Crystal  Symmetry  Method  Phonon mean free path at 50% cumulative lattice thermal conductivity at 300 K (BTE, HSE06) [nm]  Fractional four-phonon scattering rate Γ4/Γ_tot of heat-carrying phonons at 300 K from the HSE06 Boltzmann transport equation (BTE) [%]
Y4Ga2O  P21/m  HSE06  21.0  11.4
beta-VO(SO4)  Pnma  HSE06  12.7  24.0